compound; space group; case; method; remark; computed Eg [eV]
W3TaS7Te; P3m1, No. 156; -; HSE06+D3(BJ); -; 0.00
Ru3V; P63/mmc, No. 194; strained +5.4% in shear between [0001] and [11-20]; WC; -; 0.00
PbCdSn2S4; P2/m; -; SCAN; -; 0.00
C18H16S2; P21/c, No. 14; external pressure of 1.5 GPa; HSEsol; -; 3.27
PdPtBi2O8; P2/m; on the lattice of NiPtBi2O8; hybrid DFT (HSE06); -; 0.00
AuCa2O2Cl; R-3m, No. 166; -1% (0001) biaxial strain; RS-DDH; doubtful: the k-points may have missed a band edge, or a crossing of bands; 4.75
InLaTeSe; Pm, No. 6; -; MGGAC; -; 0.57
BiAs5Se6Te3; P3m1, No. 156; -; PBEsol+D3; -; 0.31